Calculated properties

| compound | space group | case | method | remark | result |
|---|---|---|---|---|---|
| SnAuPt6 | P4/mmm | - | DFT-r2SCAN | - | field gradient Vzz (Au) 1.17 ×10²¹ V/m²; field gradient's asymmetry (Au) 0.00; quadrupole coupling size (Au) 15.5 MHz; highest NQR line (Au) 7.77 MHz |
| Ru2Si3 | Pbcn | - | r²SCAN + spin-orbit coupling | The undoped crystal's own electrons and holes change the coefficient by 10 μV/K or more up to 10¹⁸ per cm³ at 900 K, and the second set's often at heavier doping and lower temperature too. Those values hang on the gap, and on giving electrons and holes the same relaxation time. HSE06 gives these bands a gap of 1.08 eV | undoped Seebeck coefficient (300 K) 650 μV/K |
| Pt4CeCa | F-43m | - | DFT-r2SCAN | - | lowest plasmon 21.96 eV; plasmonic quality −ε1/ε2 at 633 nm 0.14 |
| C37H28O4 | I-4 | - | r²SCAN+rVV10 | - | mean Bader charge (C) 0.08 e; mean Bader charge (H) 0.07 e |
| ordered ZnSe0.8S0.2 | P3m1 | electron transport | HSE06 + spin-orbit coupling | - | Seebeck coefficient at 300 K (doping 1e+18 per cm³) -256 μV/K; Seebeck coefficient at 300 K (doping 1e+19 per cm³) -93 μV/K; Seebeck coefficient at 300 K (doping 1e+20 per cm³) -26 μV/K |
| CoP2 | P21/c | C on P's site, site 4e at 0.16 0.13 0.82 | DFT-HSE06 | - | transition level above valence band (0/-1) 0.29 eV; transition level below conduction band (0/-1) 0.48 eV |
| Pnma TiSi(210) on C2/m Ni3Sn4(100) | - | - | r²SCAN+rVV10 | - | work of separation 2.61 J/m²; contact potential 0.11 eV |
| CrMgB4 | P6/mmm | - | DFT-r2SCAN | - | energy above hull 16 meV/atom |
| AgBS2 | P2_1 | - | DFT-r2SCAN | - | rms displacement along one axis at 0 K (Ag) 0.057 Å; rms displacement along one axis at 0 K (B) 0.063 Å; rms displacement along one axis at 0 K (S) 0.058 Å |
| alpha-MoZnO4 | - | T/K = 300 | DFT-r2SCAN | - | median free path (heat carriers) 13 nm; median lifetime (heat carriers) 5.4 ps |
| WSe2 | P-6m2 | electron transport | r²SCAN + spin-orbit coupling | The undoped crystal's own electrons and holes change the coefficient by 10 μV/K or more up to 10¹⁸ per cm³ at 900 K, and the second set's often at heavier doping and lower temperature too. Those values hang on the gap, and on giving electrons and holes the same relaxation time. r2SCAN usually makes a gap too narrow. HSE06 gives these bands a gap of 1.46 eV | highest power factor over relaxation time (300 K) 15 ×10¹⁰ W/(m K² s); highest power factor over relaxation time (600 K) 49 ×10¹⁰ W/(m K² s); highest power factor over relaxation time (900 K) 82 ×10¹⁰ W/(m K² s) |
| CoP2O6 | C2/c | at 300 K | r²SCAN+U | - | median free path (heat carriers) 12 nm; median lifetime (heat carriers) 4.6 ps |
| HgK2Cl2F2 | Pbam | - | DFT-r2SCAN | - | quadrupole coupling size (Hg) 17.6 MHz; highest NQR line (Hg) 8.83 MHz |
| In4Sb2S9 | P-3c1 | - | HSE06 + spin-orbit coupling | - | undoped Seebeck coefficient with scattering by density of states (900 K) -589 μV/K |
| Zn2AgF5 | Cmcm | - | r²SCAN + spin-orbit coupling | - | undoped Seebeck coefficient with scattering by density of states (900 K) -996 μV/K |
| HgLi2NaF8 | P2/m | - | DFT-r2SCAN | - | nearest neighbours (F–F) 1.94 Å; nearest neighbours (Li–F) 1.98 Å; nearest neighbours (Hg–F) 2.08 Å; nearest neighbours (Na–F) 2.25 Å |
| NbP4O12 | C2/c | at 300 K | DFT-r2SCAN | - | lattice thermal conductivity 2.5 W/(m K); isotopically pure lattice thermal conductivity 2.5 W/(m K); lattice thermal conductivity in 100 nm grains 1.9 W/(m K); lattice thermal diffusivity 1.3 mm²/s; heat capacity weighted anharmonic linewidth percent of frequency 2.3 |
| LaAs2 | P2_1/c | Ge substituting for As (Ge_As), 4e (0.28, 0.62, 0.45) | DFT-HSE06 | - | transition level above valence band (0/-1) 0.12 eV; transition level below conduction band (0/-1) 0.28 eV |
| V4CsS8 | C2 | - | DFT-r2SCAN | - | mean Bader charge (Cs) 0.88 e; mean Bader charge (V) 1.57 e; mean Bader charge (S) -0.90 e |
| CaGd4ON4 | I4/m | - | r²SCAN + spin-orbit coupling | - | magnetic anisotropy constant 0.074 MJ/m³; magnetic anisotropy energy 0.018 meV per magnetic atom |
| NiIrCu2 | P4mm | - | DFT-r2SCAN | - | quadrupole coupling size (Ir) 45.3 MHz; highest NQR line (Ir) 22.6 MHz |
| AuPtBa6 | P-31c | - | DFT-r2SCAN | - | field gradient Vzz (Ba) -7.85 ×10²¹ V/m²; field gradient's asymmetry (Ba) 0.31; quadrupole coupling size (Ba) 44.8 MHz; highest NQR line (Ba) 22.8 MHz; field gradient Vzz (Pt) 0.76 ×10²¹ V/m²; field gradient's asymmetry (Pt) 0.00 |
| Ag2PtMg | P4/mmm | - | DFT-r2SCAN | - | field gradient Vzz (Pt) -10.8 ×10²¹ V/m²; field gradient's asymmetry (Pt) 0.00 |
| Ga7BN8 | Cm | Mg on Ga's site, site 4b at 0.34 0.24 0.17, in the growth that favours it most | r²SCAN with HSE06 band edges | - | formation energy with Fermi level in mid gap 0.63 eV |